First-principles data

DFT (PBEsol) run on zinc-blende GaP(110), 3.8 Å thin film finished: valence band maximum below the vacuum level = 5.6 eV; vs lab value: ionisation energy 5.98 eV (single crystal, (110) face, 1x1 surface)
rev-vdW-DF2 run on WMoTe4 (Pmma) (remark: doubtful) finished: m_e* = 0.47 mₑ
hybrid DFT (HSE06) run on Cs₂Mg₂Br₃I₃ (P6̄m2), Cu_Mg, 1/6 substitution finished: calculated widest gap in the density of states around E_F = 2.995 eV, calculated energy separation between the highest filled and lowest empty states = 1.523 eV, net μ_spin per cell = 1 μ_B, max. atomic spin moment m_s = 0.454 μ_B
DFT (LDA) run on In₂GaSe₂S, 2D sheet finished: ΔE_mix vs. isostructural 2D In₃Se₂S and 2D Ga₃Se₂S = 14.38 meV atom⁻¹
DFT (PBEsol) run on NiCuAl (I4mm), Ga_Al, 1/9 substitution finished: a = 2.906 angstrom, c lattice constant = 8.340 angstrom, average distance from the dopant site to its 14 nearest neighbors = 2.648 angstrom, change in average atomic volume = 0.204 %
DFT (PBEsol) run on ordered Cd₀.₅Hg₀.₅Te, (112̄0) surface slab, around 7 Å thick, {110} surface in the parent cubic setting, substitutional Se on the outermost Te sites finished: electron affinity χ = 4.7 eV
DFT (LDA) run on ordered W₀.₅Mo₀.₅S₂ (C2/m), 2D sheet, 1L nanosheet finished: valence band maximum below the vacuum level = 6.1 eV
DFT (r2SCAN) run on Al5InP6 (Cm) (remark: doubtful: it includes the strain energy of another functional's geometry) finished: formation energy per atom = -0.7 eV/atom
SevenNet-l3i5 (machine-learned potential) run on Pt4S3Se3Te2 (Pm), neutral Se vacancy (site 3 of 3), 24-atom cell, from the pure elements (remark: doubtful: it includes the strain energy of another functional's geometry) finished: defect formation energy = 0.8 eV
DFT (PBEsol) run on tetragonal rutile VO₂, v_O×, cell size N_atoms = 24 (remark: doubtful) finished: net μ_spin per cell = 8.043 μ_B
GLLB-SC run on ordered Zn₀.₂₅Cd₀.₇₅Se (I4̄2m), 2D sheet, 5-layer slab finished: calculated lowest direct band-gap energy E_dir = 1.702 eV
DFT (PBE) run on PtPdSi₂ (Pmc2₁), V_Pt×, (001) biaxial strain ε = -2% (indexed on the ordered crystal's axes), 32 atoms per cell, elemental reference states finished: defect formation energy = 1.6 eV
PET-OMAD-S (machine-learned potential) run on MgIn5 (P-62m), (10-10) surface, 10.1 Å film finished: specific surface energy = 0.5 J/m2
DFT (r2SCAN) run on Y₂Sc₅InN₈ (C222) finished: formation energy per atom = -1.8 eV/atom
r²SCAN0 run on chalcopyrite CuAlSe₂(110), 6.0 Å thin film finished: electron affinity χ = 4.4 eV
DFT (PBEsol) run on KCo₂In₉ (P6/mmm), Fe_Co, 1/4 substitution finished: spin polarization near E_F = -10.84 %, net μ_spin per cell = 0.435 μ_B, max. atomic spin moment m_s = 0.802 μ_B